Simulation summary

* Ga2TeSe [P-6m2], P-6m2 order with 5% unlike pairs: PET-OMat-S (machine-learned potential) (remark: doubtful: it includes the strain energy of another functional's geometry) ΔEf -0.44 eV per atom
* KCuVN2 [P-4m2, tetragonal]: r2SCAN net spin moment 0.20 μB/atom